Calculated properties

According to r²SCAN, the (11-20) surface of MoCo3Si5 in P3m1 (7.5 Å film) has a mean nearest-neighbor separation of 2.270 Å, a height difference between the highest and lowest nuclei in the film of 5.822 Å and a separation of the closest pair of atoms of 2.228 Å.
According to PET-OMat-S (machine-learned potential), In8Bi4Se3S in C222, orthorhombic has a highest Gamma-point phonon wavenumber of the calculated cell of 148.9 cm⁻¹.
At the r2SCAN+rVV10 level, the P_S defect (site 1 of 2) in ordered CdS0.6Se0.4 in Cm, monoclinic (1 in 9) shows an energy of substitution of 2.63 eV.
According to LDA, a (100) slab of BeHg2Te3 in Cmc2_1, orthorhombic (19.6 Å film) has an E_vac − E_VBM of 5.15 eV.
At the PBEsol level, the Rh_Te⁰ defect in a sheet of GeRhTe3 (30-atom cell) (remark: doubtful: a missing or small moment may come from starting with too little spin, or none) shows an electron work function of 5.03 eV.
At the WC level, a (110) slab of KNaPdSe2 in Cmc2_1, orthorhombic (14.3 Å film) shows an E_vac − E_VBM of 3.53 eV.
According to r²SCAN, the Re_Cu defect in hexagonal beta-CuCNS (1 in 8) has an energy of substitution of 3.95 eV.
According to r2SCAN+rVV10, a (11-20) slab of PbSb2O6-type manganese antimonate (10.4 Å film) has a maximum atom-resolved spin moment of 4.432 μ_B.
At the PBEsol level, a neutral Ta-on-Li antisite in Na2LiTaS4 in P-42m (32-atom cell, from the pure elements) shows an energy of formation of 2.38 eV.
According to HISS, the As_Se defect (site 3 of 3) in a sheet of ordered InSe0.75S0.25 (1 in 12) (remark: doubtful) has an electron affinity (EA) of 5.48 eV.
According to r²SCAN, NbTl2F4 in Fmmm, orthorhombic has a calculated bandgap energy of 0.00 eV.
At the HSE06 level, a (10-10) slab of Sc2ZnAl3 in P6_3/mmc, hexagonal (13.8 Å film) (remark: doubtful: it includes the strain energy of another functional's geometry) shows a surface energy γ of 1.40 J/m².
According to LDA, a (010) slab of Ag2SnSe3 in Fdd2, orthorhombic (6.4 Å film) (remark: doubtful) has an electron work function of 5.26 eV.
At the r²SCAN level, MgLaNO in Pmc2_1, orthorhombic shows a CBM effective mass of 0.38 m₀.
At the MACE-MPA-0 (machine-learned potential) level, CaNiRuGe2 in I-4m2, tetragonal shows an average volume per atom of 17.6 A^3/atom.
At the r²SCAN level, ordered Ta0.75Nb0.25Mo in Im-3m, cubic shows a ΔE_f of -0.18 eV atom⁻¹.
At the vdW-DF level, Pb2SnSSe2 in Imm2, orthorhombic (remark: doubtful: the gap is so narrow that the bands may be inverted) shows a directional harmonic mean hole mass ⟨1/m_h*⟩⁻¹ of 0.098 m₀.
According to HSE06, HfBi2 in P4/nmm, tetragonal has a calculated bandgap energy of 0.00 eV.
At the r²SCAN level, VCu3 in I4/mmm, tetragonal shows a crystal density of 8.404 g/cm³, a mean nearest-neighbor separation of 2.493 Å and a mean bond length at the Cu site for 12-fold coordination of 2.621 Å.
According to r²SCAN, a (11-20) slab of In4P2AsSb in P3m1, trigonal (6.4 Å film) has an electron affinity (EA) of 4.17 eV.
At the HSE06 level, AlBP2 in Pmn2_1, orthorhombic shows a calculated widest band gap in the vicinity of the Fermi level of 1.244 eV and a calculated energy gap between occupied and unoccupied states of 1.244 eV.
According to r²SCAN, HgZn5S3Se3 in Pm has a length of lattice vector a of 6.896 Å, a b lattice parameter of 3.962 Å and a unit cell dimension c of 9.704 Å.
At the PBEsol+DMFT level, TlIn3Cu2Cl4Br4 in Amm2, orthorhombic shows a max. long-lived d moment (PM state) of 0.002 μ_B, a largest instantaneous d-shell magnetic moment of 0.154 μ_B and an effective mass enhancement of 1.000.
At the r²SCAN level, a neutral vanadium self-interstitial in MgMnVP2O8F2 in P-1, triclinic (30-atom cell) shows a net μ_spin per cell of 17 μ_B and a maximum atom-resolved spin moment of 4.344 μ_B.